Calculated properties

formula	symmetry	theory	result
orthorhombic La-Cu-Zn compound LaCu2Zn	#62	r2SCAN	average Bader charge of La 1.36 e; average Bader charge of Cu -0.51 e; average Bader charge of Zn -0.33 e
orthorhombic Ca-Pd-Pt compound Ca2PdPt2	#71	r2SCAN	average volume of calcium atoms by Bader partitioning 13.5 Å³; average volume of palladium atoms by Bader partitioning 24.0 Å³; average volume of platinum atoms by Bader partitioning 26.6 Å³